Computed values

crystal; space group; system; functional; mean electron mass [m_e]
KNa2VSe4; I-42m; -; LDA; 0.86
rhombohedral KNbO3; -; -4.5% biaxial (11-20) strain at constant perpendicular cell length; PBEsol; 0.39